Calculated properties

ZnPdCoO₄ (space group Imma); r²SCAN; DOS near E_F (about ±0.4 eV): 0.337 states/eV per atom
Sc4TiN5 (space group I4/mmm); r²SCAN; DOS near E_F (about ±0.4 eV): 0.157 states/eV per atom
Cu₂CoSc₃(0 1 0) (space group Cmmm), 13.4 Å thick film; r²SCAN (remark: doubtful: it includes the strain energy of another functional's geometry); E_surf: 1.34 J/m²
ZnCo₃ (space group P4/mmm); PBEsol+DMFT; max. long-lived d moment (PM state): 0.871 μB; largest unscreened (instantaneous) d-shell local moment: 1.643 μB; mass enhancement m*/m: 2.470
CuIr₂Sr₂Si₃ (space group Amm2), neutral Si antisite on the Cu site (SiCu), 32-atom supercell, elemental reference states; HSE06 (remark: doubtful: it includes the strain energy of another functional's geometry); formation energy: -0.38 eV
Sr2BaCd3Pb2Te8 (space group C2/m); PBEsol (remark: doubtful: the gap is so narrow that the bands may be crossed or inverted); theoretical energy band gap: 0.09 eV
Mo₂V₂S₄Te₃Se (space group Pm); rev-vdW-DF2; average distance between Te and its 3 nearest neighbours: 2.716 Å; average distance between Se and its 3 nearest neighbours: 2.520 Å
Sc₄C₂SSe(112̄0) (space group P6̄m2), 6.9 Å thick film; HSE06; theoretical smallest direct gap: 1.861 eV
Ru4IrNiAl6 (space group P4mm), neutral Ru vacancy (site 3 of 4), 48-atom cell; HSE06; DOS near E_F (about ±0.4 eV): 0.346 states/eV per atom
MnZrGe, (001) thin film, about 14 Å thick, orientation given in the ordered crystal's axes, with hafnium in place of the outermost zirconium; SOGGA (remark: doubtful); workfunction: 3.38 eV
Y2Pt6P (space group R-3m); PET-OMAD-S (machine-learned potential); formation energy from the elements: -1.03 eV/atom
MoVS4, neutral V-on-Mo antisite in a sheet, 36-atom cell; r²SCAN; distance between the outermost atomic planes: 3.042 Å; avg. 1NN radial relaxation around the defect (+ outward, − inward): -0.048 Å; largest displacement of a host atom: 0.050 Å
Sn8Ge2S9Se (space group P1), neutral Sn vacancy (site 3 of 8), 40-atom cell; HSE06; theoretical occupied-unoccupied gap: 0.000 eV
ZrAg₃KSe₃S (space group R3m); GW (G₀W₀@HSE06); theoretical energy band gap: 2.45 eV
Y6RuGa2 (space group P-62m), (10-10) surface, 20.0 Å film; HSE06 (remark: doubtful: it includes the strain energy of another functional's geometry); E_surf: 1.07 J/m²
RhSrO₆I (space group P312); PBEsol; C13: 57.98 GPa; C33: 110.3 GPa; C44: 42.18 GPa; ν_H: 0.304; longitudinal wave velocity of the polycrystalline aggregate: 5.466 km/s; transverse elastic wave velocity in the polycrystal: 2.898 km/s
YSc3Sb3Te (space group Amm2); PBEsol; DOS near E_F (about ±0.4 eV): 0.338 states/eV per atom; energy of mixing ΔE_mix (reference states: Sc₄Sb₃Te and Y₄Sb₃Te, both in space group Cmmm): 11.00 meV/atom
Zn₃S₂Se (space group Cmc2₁), Zn-site In (InZn) (site 3 of 3), In doping level: 16.7%; PBEsol (remark: doubtful); total spin moment per cell: 0.306 μB; maximum spin magnetic moment on a single atom: 0.067 μB
Co₄Rh(101̄1) (space group R3̄m), 4.4 Å thick film; r²SCAN; net magnetization: 1.73 μB/atom
D019 WIr3 (space group P63/mmc), Zr substituting for W, 1 in 6; PBEsol; DOS near E_F (about ±0.4 eV): 0.488 states/eV per atom
BaGaBO3F2 (space group P63/m), Zn substituting for Ga, 1 in 6; vdW-DF-C09 (remark: doubtful: it includes the strain energy of another functional's geometry); substitution energy: 3.13 eV
SbSeO (space group C2), freestanding sheet, thickness of 2 layers; PBEsol; ionization energy: 4.93 eV
stannite-type SnHgCu₂Se₄; LAK (remark: doubtful: it includes the strain energy of another functional's geometry); formation energy from the elements: -0.30 eV/atom
Cu₂CaSrP₂ (space group P3̄m1); r2SCAN+rVV10 (remark: doubtful: the average over energy may be far from the value at the Fermi level itself, and can even change the other way); DOS near E_F (about ±0.4 eV): 0.143 states/eV per atom
MnCs₂F₂Cl₄(1 0 0) (space group I4/mmm), 6.9 Å thick film; r²SCAN; CBM depth below vacuum: 5.33 eV
Ba2CaMg3 (space group P4/mmm), Sr substituting for Ca, 1 in 4; r2SCAN+SOC; DOS near E_F (about ±0.4 eV): 0.906 states/eV per atom
Pd₇ScGe₂(1 0 0) (space group I4/mmm), 8.0 Å thick film; r2SCAN+SOC (remark: doubtful: it includes the strain energy of another functional's geometry); E_surf: 1.50 J/m²
TiTaSi (space group P31m), Sb substituting for Si (6-fold site), 1 in 9; LDA (remark: doubtful: it includes the strain energy of another functional's geometry); substitution energy: 2.24 eV
ZrHf₂C₂N(112̄0) (space group P3m1), 4.9 Å thick film; r²SCAN; workfunction: 3.36 eV
InCuS₂ (space group R3m), neutral Cu antisite on the In site (CuIn), 28-atom supercell, elemental reference states; WC (remark: doubtful: it includes the strain energy of another functional's geometry); formation energy: 0.30 eV
In₂AuPd₈(1 0 0) (space group C2/m), 13.4 Å thick film; HSE06; theoretical energy band gap: 0.00 eV
SnLa₈Sb₃Te₄ (space group R3̄m), neutral vacant Te site (VTe) (site 1 of 2), 32-atom supercell, elemental reference states; r2SCAN+D3(BJ)-ATM; formation energy: 4.75 eV